Calculated properties

PBEsol run on iridium (space group Fm-3m), Al solute atom at the (111) surface, (332) vicinal, no reconstruction, step B (close-packed, triangular microfacet), 12.5 Å terraces, Al_ad on the terrace (fcc hollow), 1 Al/8.1 Å of step (remark: not checked against measurements; on a coarse k-mesh) finished: energy above its best site as an adatom on the terrace = 0.12 eV
PBEsol run on rhodium (space group Fm-3m), W solute atom at the (111) surface, (332) vicinal, no reconstruction, step B (close-packed, triangular microfacet), 12.3 Å terraces, W_ad on the terrace (fcc hollow), 1 W/8.0 Å of step (remark: not checked against measurements; on a coarse k-mesh) finished: energy above its best site as an adatom on the terrace = 0.16 eV